When ThSi2-type YSi2 (I41/amd, tetragonal) is calculated with LDA, the bulk modulus K is 101 GPa.
When AsCl5 (P63/mmc) is calculated with HSE06+D3, the effective mass of electrons is 0.58 m₀.
When triclinic Cd1 Cu4 S4 Se4 Si2 Zn1 (P1, triclinic) (+0.5% [010] uniaxial strain) is calculated with PBEsol, the effective mass of electrons is 0.13 m₀.
We ran WC on MnRuSi4 (P4/mmm) (on the lattice of MnFeSi4) and found that its electronic density of states near the Fermi level (within about 0.2 eV) is 0.463 states/eV per atom.
We ran LDA on rhombohedral cadmium mercury zinc sulfide (Cd3HgZn3S7) (R3m, rhombohedral) and found that its enthalpy of formation is -0.66 eV atom⁻¹.
We ran LDA on tetragonal MgAg5Al4 intermetallic (P4/mmm, tetragonal) (remark: doubtful: it relaxed to a cell whose proportions differ from the given one's by over 8%) and found that its enthalpy of formation is -0.12 eV atom⁻¹.
When rhombohedral Mg3 Se3 Te4 Zn4 (R3m, rhombohedral) is calculated with vdW-DF2, the effective mass of electrons is 0.10 m₀.
We ran HSE06 on URh2Si2 (Fmmm) (+2.25% biaxial strain in the (110) plane, other dimensions held) and found that its electronic density of states near the Fermi level (within about 0.4 eV) is 0.348 states/eV per atom and its largest atomic spin magnetic moment is 2.154 μ_B. In the lab, unstrained URh2Si2 (ThCr2Si2 type, I4/mmm) shows an ordered moment of 2 μB (for U).